- ScIr2Ga2 in P4/mbm: r2SCAN single-crystal elastic constant C11 231 GPa, single-crystal elastic constant C12 221 GPa, single-crystal elastic constant C13 105 GPa, single-crystal elastic constant C33 395 GPa, single-crystal elastic constant C44 72.5 GPa, single-crystal elastic constant C66 39.9 GPa
- Ba2La3Te6 in #12: r2SCAN+rVV10 single-crystal elastic constant C46 11.7 GPa
- NbCoPt2 in #59: r2SCAN single-crystal elastic constant C11 402 GPa, single-crystal elastic constant C12 120 GPa, single-crystal elastic constant C13 188 GPa, single-crystal elastic constant C22 459 GPa, single-crystal elastic constant C23 156 GPa, single-crystal elastic constant C33 395 GPa
- Sr2RhAuC in #123: r2SCAN cell volume per atom 23.0 A^3/atom
- Na2NdYSe4 in #10: HSE06 (remark: 4f levels left out) theoretical band gap Eg 2.56 eV
- AgCdCl4 in #14: HSE06 maximum absolute local magnetic moment on Ag (atomic-sphere integration) 0.42 Bohr magnetons, maximum absolute local magnetic moment on Cl (atomic-sphere integration) 0.13 Bohr magnetons
- Gd2YTaO7 in #63: r2SCAN modulus of the Gd atomic spin moment with SO coupling 6.80 Bohr magnetons
- CaMg3Zn in #11: r2SCAN (remark: metallic, and in good metals electrons carry most of the heat) bulk-to-shear modulus ratio 1.95, longitudinal elastic wave velocity (vl) 4.97 km s⁻¹, transverse acoustic velocity 2.75 km s⁻¹, average acoustic velocity 3.06 km s⁻¹, TD 314 K, theoretical minimum κL 0.69 W m⁻¹ K⁻¹